First-principles data

Fe at a substitutional site (Fe$_\text{Si}$) in silicon (lowest formation energy configuration for each q) was studied in DD-r2SCAN, where its relaxation volume ΔV$_{rel}$ of the -1 charge state, Fermi energy at the valence band edge equals 2.4 Å^3, its relaxation volume in charge state -1 with the Fermi level at the conduction band minimum equals 5.1 Å^3, its formation energy shift per percent of tensile biaxial (001) strain, q = -1, at E$_{F}$ = E$_{V}$ equals -19 meV/% and its strain sensitivity of the charged-state formation energy at the VBM, q = -1, uniaxial tensile stress along [110], signed per unit tensile strain equals -9 meV/%.